Computed values

r²SCAN+U run on orthorhombic Rb2NaCoF6 [Immm] finished: mean Bader charge (Rb) = 0.91 e, mean Bader charge (Na) = 0.91 e, mean Bader charge (Co) = 1.98 e, mean Bader charge (F) = -0.78 e
DFT (r2SCAN) run on Ca3CuGa3Ge2 [P-62m] finished: electrons per atom (filled shells, Ge 4s) = 1.5, band centre from the Fermi level (filled shells, Ge 4s) = -8.30 eV, electrons per atom (filled shells, Ge 4p) = 3.5, band centre from the Fermi level (filled shells, Ge 4p) = -2.19 eV
r²SCAN+rVV10 run on monoclinic C10H18F6N4Si [P2_1/c] finished: distance to the next valence band = 0.00 eV
DFT (r2SCAN) run on Nb4Pt5Ge5 [I-4] finished: mean Bader basin volume (Nb) = 14.1 Å³, mean Bader basin volume (Pt) = 24.2 Å³, mean Bader basin volume (Ge) = 18.6 Å³
DFT (r2SCAN) run on monoclinic SrLa2RhO6 [P2_1/c] finished: electron density of states mass = 7.8 m_e, effective density of conduction states at 300 K = 5.5e+20 per cm³, distance to the next conduction band of its spin = 0.00 eV, distance to the conduction bottom of the other spin = 1.87 eV, hole mass = 2.7 m_e, hole density of states mass = 1.6 m_e
DFT (r2SCAN) run on hexagonal Zr10Ga3Bi3 [P-62m] finished: electrons per atom (filled shells, Zr 4d) = 3.1, band centre from the Fermi level (filled shells, Zr 4d) = -1.71 eV, electrons per atom (filled shells, Ga 4s) = 1.2, band centre from the Fermi level (filled shells, Ga 4s) = -6.50 eV, electrons per atom (filled shells, Ga 4p) = 2.5, band centre from the Fermi level (filled shells, Ga 4p) = -2.04 eV
DFT (r2SCAN) run on rhombohedral Hf3V8In [R3m] finished: nearest neighbours (V–V) = 2.53 Å, nearest neighbours (Hf–V) = 2.98 Å, nearest neighbours (V–In) = 3.06 Å
hybrid DFT (HSE06) run on monoclinic Ca2WMoO6 [C2/m] finished: theoretical band gap = 0.54 eV